Calculated properties

Within PBE+D3(BJ), GaInSe2 in P63mc is found to have an average volume per atom of 26.9 Å³ per atom. Co3Fe in C2/m (+1.2% biaxial strain parallel to (001)) was studied in MEAM (force field), where its average volume per atom equals 11.4 Å³ per atom. Ga4LaPt4Y in P4mm (+2% biaxial strain parallel to (001)) was studied in DFT-PBEsol, where its average volume per atom equals 18.7 Å³ per atom. Within DFT-r2SCAN, CrRh3 in Pm-3m (remark: doubtful) is found to have an average volume per atom of 13.6 Å³ per atom.